First-principles data

With HSE06 hybrid DFT, we obtain for the (110) face of cubic Fe1 Ta1 (#221) (4.3 Å film) a theoretical bandgap energy of 0.00 eV.

Calculations on the (110) face of monoclinic Cu1 La2 Ni1 Pd1 (#11) (14.1 Å film) with DFT (PBEsol) yield an average nearest-neighbour interatomic distance of 2.644 Å, a film thickness measured between the outermost atomic centers of 13.05 Å and a minimum distance between any two atoms of 2.467 Å.

Calculations on a sheet of FePd2O6 (P-31m) (1 layer) with rVV10 yield a total magnetic moment per atom of 0.22 μB/atom.

Calculations on rhombohedral I1 La1 Na2 O6 (#148) with HSE06 hybrid DFT yield a theoretical largest E$_g$ near the Fermi energy of 4.728 eV and a theoretical highest occupied to lowest unoccupied eigenvalue gap of 4.728 eV.

Calculations on trigonal Ga5 In1 P1 Sb5 (#156) with DFT (PBEsol) yield a theoretical highest occupied to lowest unoccupied eigenvalue gap of 0.000 eV.

Calculations on the (11$\bar{2}$0) face of trigonal Cl6 Cs1 Mn1 V1 (#149) (6.3 Å film) with r²SCAN+rVV10 yield a highest spin moment of any atom of 4.392 μ_B.

Calculations on the (110) face of Heusler Co$_2$MnGa (#225) (8.0 Å film) with r2SCAN meta-GGA (remark: doubtful: it includes the strain energy of another functional's geometry) yield a surface energy per unit area of 2.21 J m⁻².

Calculations on the (010) surface of Cu2ZnSnSeTe3 (Cm) (8.5 Å film) with r2SCAN meta-GGA yield an electron affinity of 3.65 eV.

Calculations on Ta-site Re ($\mathrm{Re_{Ta}}$) in trigonal Ba3 O9 Sr1 Ta2 (#164) (1 in 4) with TASK yield a total magnetization of the cell of 2.039 μ_B and a highest spin moment of any atom of 1.728 μ_B.

With r2SCAN meta-GGA, we obtain for neutral Ar at an interstitial site ($\mathrm{Ar_{i}}$) in trigonal Fe1 I1 O6 Rb1 (#149) (27-atom cell) a maximum host-atom displacement of 0.222 Å.

With SevenNet-l3i5 (machine-learned potential), we obtain for rhombohedral As1 Ca1 La1 Se1 (#160) a G$_{VRH}$ of 25.90 GPa, a Young's modulus (Voigt–Reuss–Hill average) of 66.32 GPa, an elastic modulus C$_{11}$ of 86.69 GPa, an elastic modulus C$_{12}$ of 33.17 GPa, an elastic modulus C$_{13}$ of 35.72 GPa and an elastic modulus C$_{33}$ of 71.27 GPa.

With HSE06 hybrid DFT, we obtain for the (11$\bar{2}$0) face of rhombohedral Co1 Cu2 Ni1 (#160) (6.2 Å film) an electron work function of 4.21 eV.